| formula | theory | remark | result |
|---|---|---|---|
| amorphous Si20.3K11.8B8.5O59.3 | r²SCAN+rVV10 | a learned potential made the glass | isochoric specific heat capacity from harmonic phonons at 100 K 0.349 J/g·K; isochoric specific heat capacity from harmonic phonons at 150 K 0.485 J/g·K; isochoric specific heat capacity from harmonic phonons at 200 K 0.594 J/g·K; isochoric specific heat capacity from harmonic phonons at 250 K 0.684 J/g·K; isochoric specific heat capacity from harmonic phonons at 300 K 0.760 J/g·K; isochoric specific heat capacity from harmonic phonons at 400 K 0.878 J/g·K |
| amorphous Ta24Si5.3O70.7 | r²SCAN+rVV10 | a learned potential made the glass | isochoric specific heat capacity from harmonic phonons at 100 K 0.136 J/g·K; isochoric specific heat capacity from harmonic phonons at 150 K 0.199 J/g·K; isochoric specific heat capacity from harmonic phonons at 200 K 0.248 J/g·K; isochoric specific heat capacity from harmonic phonons at 250 K 0.286 J/g·K; isochoric specific heat capacity from harmonic phonons at 300 K 0.315 J/g·K; isochoric specific heat capacity from harmonic phonons at 400 K 0.356 J/g·K |
| amorphous Zr20.3Pb19.5O60.2 | r²SCAN+rVV10 | a learned potential made the glass | isochoric specific heat capacity from harmonic phonons at 100 K 0.148 J/g·K; isochoric specific heat capacity from harmonic phonons at 150 K 0.205 J/g·K; isochoric specific heat capacity from harmonic phonons at 200 K 0.247 J/g·K; isochoric specific heat capacity from harmonic phonons at 250 K 0.276 J/g·K; isochoric specific heat capacity from harmonic phonons at 300 K 0.296 J/g·K; isochoric specific heat capacity from harmonic phonons at 400 K 0.321 J/g·K |
| amorphous Zn24Ga8W8O60 | r²SCAN+rVV10 | a learned potential made the glass | isochoric specific heat capacity from harmonic phonons at 500 K 0.489 J/g·K; isochoric specific heat capacity from harmonic phonons at 600 K 0.505 J/g·K |